Computed values

| Compound | Symmetry | Case | Functional | Mean outward shift of the defect site's first shell of neighbours [Å] | Largest shift of a host atom [Å] |
|---|---|---|---|---|---|
| SiVZr | P4/nmm | neutral missing vanadium atom (Va_V), 24-atom simulation cell | GGA-PBE | -0.018 | 0.032 |
| C₄Nb₃Ta | Pm3̄m | neutral missing niobium atom (V_Nb), 32-atom simulation cell | GGA-PBE | 0.012 | 0.066 |
| LaAlO3 | I4/mcm | neutral Al vacancy, 40-atom cell | r²SCAN | 0.118 | 0.165 |
| α-Mg₃Sb₂ | - | neutral missing magnesium atom (V_Mg) (6-fold site), 45-atom simulation cell | r²SCAN | 0.013 | 0.104 |
| Al₄PdZn | I222 | neutral missing palladium atom (V_Pd), (100)-oriented, in-plane biaxial strain of -1.2%, supercell size 24 atoms | GGA-PBE | -0.061 | 0.251 |
| antiperovskite CInY₃ | - | neutral yttrium-on-indium antisite (Y_In), 35-atom simulation cell | r²SCAN | 0.056 | 0.066 |
| Ga6N3P2As | P1 | neutral Ga vacancy (site 1 of 6), 24-atom cell | GGA-PBEsol | -0.376 | 0.486 |
| Ba₂LaO₆Ta | Pm | neutral missing oxygen atom (V_O) (site 1 of 5), 30-atom simulation cell | r²SCAN | 0.220 | 0.311 |
| Hf₃Zr | Pmm2 | neutral hafnium-on-zirconium antisite (Hf_Zr), 32-atom simulation cell | GGA-PBEsol | -0.009 | 0.011 |
| MoSe₃TeW | P3m1 | neutral missing tungsten atom (V_W), 24-atom simulation cell | PBE+D3(BJ) | -0.006 | 0.079 |
| CsGaS₂-mC16 | - | neutral missing gallium atom (V_Ga), 32-atom simulation cell | r²SCAN | -0.079 | 1.042 |
| V3S4 | P63/m | neutral S vacancy (6-fold site), 28-atom cell | r²SCAN | 0.043 | 0.080 |
| C₃HfTa₂ | P3̄m1 | neutral missing tantalum atom (V_Ta), 24-atom simulation cell | r²SCAN | 0.067 | 0.078 |
| TaC | I4/mmm | neutral C vacancy, under -1.6% of biaxial strain in the (001) plane, 32-atom cell | GGA-PBE | 0.021 | 0.032 |
| CoNi3Si8 | Cmmm | neutral Si vacancy (next to 2 Co, 2 Ni and 6 Si), 24-atom cell | GGA-PBEsol | -0.009 | 0.062 |
| Sc2In2AlN5 | C2/m | neutral In vacancy, 30-atom cell | r²SCAN | 0.103 | 0.180 |
| CHfN₂Nb₂ | P3̄m1 | neutral niobium-on-hafnium antisite (Nb_Hf), 24-atom simulation cell | GGA-PBEsol | 0.034 | 0.082 |
| AsMo₂P₃Ta₂ | Cm | neutral missing molybdenum atom (V_Mo) (site 1 of 2), 24-atom simulation cell | r²SCAN | -0.046 | 0.114 |
| Al₅Cu₃ | Pmm2 | neutral missing aluminum atom (V_Al) (site 2 of 4), 32-atom simulation cell | GGA-PBE | -0.052 | 0.396 |
| GeSiW | Pm | neutral missing tungsten atom (V_W) (site 4 of 4), 24-atom simulation cell | GGA-PBE | -0.056 | 0.136 |
| Al₃O₆Y | R3 | neutral missing aluminum atom (V_Al) (site 2 of 3), 40-atom simulation cell | GGA-PBEsol | 0.214 | 0.326 |
| Ti3VO8 | P1 | neutral O vacancy (site 7 of 8), 36-atom cell | GGA-PBEsol | 0.111 | 0.223 |
| Pt₃S₄Se₄Sn | P2/m | neutral missing sulfur atom (V_S) (site 2 of 2), 24-atom simulation cell | rVV10 | 0.040 | 0.135 |
| β-AlCo | - | neutral missing cobalt atom (V_Co), 32-atom simulation cell | r²SCAN | -0.064 | 0.064 |